crystal & symmetry & system & method & result \\
\hline
Sr$_{2}$PtAl & R3m & [11-20] axis strained uniaxially by -1% & r²SCAN & unit-cell parameter a 4.347 angstrom; unit-cell edge length c 25.16 angstrom; crystal density 4.847 g/cm3; avg. NN distance r$_{NN}$ 2.899 angstrom; minimum first-shell coordination distance d$_{min}$ of Al 2.495 angstrom; largest Al–ligand distance in the first coordination shell 2.508 angstrom \\
CuGeP$_{2}$ & I-42d & biaxially strained by +2% in the (001) plane & HSE12 & near-Fermi-level density of states (DOS, window half-width ≈ 0.2 eV) 0.365 states/eV per atom; ΔE vs. the undeformed cell 3.848 meV/atom; average in-plane stress (σ$_{xx}$ + σ$_{yy}$)/2 (tensile > 0) 1.825 GPa \\